DFT results

r2SCAN run on IrLu (Fm-3m) finished: magnetization M = 0.00 μB per atom
r2SCAN run on MnBaAs2 (Pmm2) finished: magnetization M = 0.00 μB per atom